Simulation summary

| compound | system | method | remark | result |
|---|---|---|---|---|
| film of tetragonal MgAs$_4$ (100) on tetragonal BaTiO$_3$ (110) | - | r2SCAN+rVV10 with HSE06 band edges | - | valence band offset of the film with respect to the substrate 2.77 eV; conduction band offset of the film with respect to the substrate 0.89 eV |
| ferroelectric orthorhombic ZrO2(100)/BaSnF6(10-10) heterojunction | - | r2SCAN+rVV10 with HSE06 band edges | - | valence band offset of the film with respect to the substrate 3.19 eV; conduction band offset of the film with respect to the substrate 0.94 eV |
| substitutional Bi on the Si site at the CoSi$_2$(001)/Si(001) interface, sevenfold structure | areal density 1.69 × 10¹⁴ cm⁻² | HSE06 | the contact is strongly strained; an idealized interface; the same calculation in r2SCAN failed its lab check | relative energy E$_{rel}$ on an interior Si lattice site (main interface site taken as zero) 0.66 eV; substitutional impurity energy in the third atomic plane of silicon, referenced to the principal interface site 0.00 eV; energy for Si-site substitution in the CoSi$_2$ interior with respect to the main interfacial site 1.71 eV |
| a-Nb$_2$Zr$_2$O$_9$ on top of 4H-SiC | - | dielectric-dependent PBE0 | a learned potential made the glass | theoretical E$_g$ of the dielectric 5.342 eV |
| Mg incorporated on Al or In sites at the In$_{0.5}$Al$_{0.5}$As/InP(001) heterojunction interface | areal density 1.43 × 10¹⁴ cm⁻² | HSE06 | - | energy for In-site substitution in the InP interior with respect to the main interfacial site 0.07 eV; energy relative to the main interface site (In site, third atomic layer of InP) 0.01 eV; relative energy when substituting for In in the first InP atomic layer (main interface site = 0) 0.00 eV; energy for Al-site substitution in the In$_{0.5}$Al$_{0.5}$As interior with respect to the main interfacial site -0.02 eV |
| hexagonal Ru$_2$B$_3$ (10$\bar{1}$1)/orthorhombic SiSe$_2$ (010) interface | - | r2SCAN+rVV10 | - | shortest interatomic distance across the interface 2.41 Å; interface dipole (ID) 0.42 eV |
| P-6m2 MoP(0001) on P31c Si3N4(10-10) | - | r2SCAN+rVV10 with HSE06 band edges | this method failed a lab check: a barrier's change between two metals on one substrate | electron Schottky barrier 4.13 eV; hole Schottky barrier 2.01 eV |
| orthorhombic V$_2$B$_3$ (010)/cubic ZrO$_2$ (111) interface | - | r2SCAN+rVV10 | this method failed a lab check: work of separation | work per unit area to separate the interface into two free surfaces 2.56 J/m² |